Calculated properties

Within r2SCAN, Lu$_{2}$O$_{2}$S (P$\bar{3}$m1) is found to have a crystal density of 8.87 g/cc, an energy relative to competing phases of -96 meV/atom and an E$_{coh}$ of 6.87 eV/atom. As measured, it has a density of 8.9 g/cm³.
Sc$_{5}$Ti$_{4}$N$_{7}$ (C2/m) was studied in r2SCAN, where its crystal density equals 4.45 g/cc, its energy relative to competing phases equals 36 meV/atom, its E$_{coh}$ equals 6.40 eV/atom and its DOS at E$_{F}$ equals 0.40 per eV per atom.
Co$_{15}$Ge$_{2}$Si$_{3}$ (Immm) was studied in r2SCAN, where its crystal density equals 8.49 g/cc, its energy relative to competing phases equals 15 meV/atom, its E$_{coh}$ equals 4.78 eV/atom and its DOS at E$_{F}$ equals 0.62 per eV per atom.
Within r2SCAN, NaAgCl$_{2}$ (R$\bar{3}$m) is found to have a crystal density of 3.87 g/cc, an energy relative to competing phases of 8 meV/atom and an E$_{coh}$ of 2.99 eV/atom.
Within r2SCAN, Sc7Pd40Sn8Si (I4/mmm) (no spin) is found to have a crystal density of 9.67 g/cc, an E$_{coh}$ of 4.65 eV/atom and a DOS at E$_{F}$ of 0.222 per eV per atom.
CaHf$_{2}$N$_{3}$ (Immm) was studied in r2SCAN+rVV10, where its crystal density equals 9.98 g/cc, its energy relative to competing phases equals 47 meV/atom, its E$_{coh}$ equals 6.92 eV/atom and its DOS at E$_{F}$ equals 0.20 per eV per atom.
La$_{5}$Pt$_{2}$Bi$_{3}$Sb$_{2}$ (P$\bar{3}$m1) was studied in r2SCAN+D4, where its crystal density equals 8.81 g/cc, its energy relative to competing phases equals 6 meV/atom and its DOS at E$_{F}$ equals 0.11 per eV per atom.
Within r2SCAN+U+rVV10, Cu$_{2}$NiO$_{4}$ (C2/c) is found to have a crystal density of 6.19 g/cc and an energy relative to competing phases of 72 meV/atom.